First-principles data

With r2SCAN, we obtain for a (110)-oriented surface of cubic BAs [F$\bar{4}$3m] (relaxed 1×1 slab, B–As-terminated on both sides, thickness 18.6 Å, interlayer spacing 1.69 Å at the cleavage plane) (remark: may be a surface state) an energy to raise an electron from the highest filled state to the vacuum level of 5.24 eV. Calculations on a (111)-oriented surface of cubic GaP [F$\bar{4}$3m] (slab model cut with steps, 18.9 Å thick, lateral cell dimensions 7.71 by 7.71 Å, included angle 60°) with r2SCAN (remark: may depend on the slab's thickness; may be a surface state) yield a smaller of the 2 distinct ionization energies of 4.52 eV and an ionization potential, higher of its 2 distinct values of 4.82 eV. Calculations on a (100)-oriented surface of cubic InAs [F$\bar{4}$3m] (slab with a stepped cut, 18.3 Å thick, in-plane periodicity 6.11 Å by 6.11 Å) with r2SCAN (remark: the clean faces are a reconstruction, which may need heat to form; may depend on the slab's thickness; may be a surface state) yield an energy to raise an electron from the highest filled state to the vacuum level of 4.91 eV.